Calculated properties

1. Sb$_2$S$_3$ (R$\bar{3}$c), at 0.5 GPa: r2SCAN electron band mass 0.27 m_0
2. TaCu (R-3m): HSE06 (remark: doubtful: it includes the strain energy of another functional's geometry) enthalpy of formation 0.34 eV/atom
3. Bi$_2$SbTe$_3$ (P$\bar{3}$m1): vdW-DF2 (remark: doubtful: it includes the strain energy of another functional's geometry) enthalpy of formation -0.10 eV/atom
4. Sn$_3$VSe$_8$ (P2/m): r2SCAN+rVV10 V/N 24.9 Å3/atom
5. ordered LiTaSe$_{0.5}$Te$_{1.5}$ (P3m1): MN15-L computed minimum vertical band gap 0.846 eV
6. C$_5$H$_4$N$_2$O$_2$ (P2$_1$/m): HSE06+D3(BJ) computed energy band gap 4.41 eV
7. ZnAsP (P3m1): LDA B$_0$ 83 GPa
8. GaPd$_2$Zr (Fm$\bar{3}$m): PBEsol+SOC electronic density of states near the Fermi level (within about 0.2 eV) 0.653 states/eV per atom
9. Bi$_2$CuKO$_2$Se$_2$ (P$\bar{4}$m2), on the lattice of AgCuBi2O2Se2: LAK (remark: doubtful) directionally averaged hole effective mass (harmonic mean) 0.959 m_0
10. CoRu2Ni2 (I4mm): PET-OMat-S (machine-learned potential) (remark: without LO-TO splitting) ω$_{max}$(Γ) 247 1/cm
11. Sn$_2$Ta (P6$_2$22): PBEsol S-wave velocity of the polycrystalline material 2.562 km s⁻¹, θ$_D$^el 311.2 K
12. In$_3$BN$_3$P (Cm): PET-OMat-S (machine-learned potential) V/N 15.6 Å3/atom
13. Zn4Ag3 (I4/mmm): PET-OMAD-S (machine-learned potential) (remark: doubtful: it relaxed to a cell whose proportions differ from the given one's by over 8%) wavenumber of the lowest-lying optical phonon at the Brillouin zone centre (negative if imaginary) 67.21 1/cm
14. AuAgCl6 (P312), +2.25% biaxial strain in the (0001) plane, other dimensions held: PET-MAD-S 1.6 (machine-learned potential) total energy per atom referenced to zero strain 4.857 meV/atom, mean in-plane stress (negative in compression) 1.359 GPa
15. FePt2Ni (P4/mmm), +1.5% biaxial strain in the (001) plane: EAM (force field) total energy per atom referenced to zero strain 1.805 meV/atom, mean in-plane stress (negative in compression) 1.390 GPa
16. C$_{32}$H$_{22}$Br$_2$O$_2$ (P$\bar{1}$): HISS computed minimum vertical band gap 4.142 eV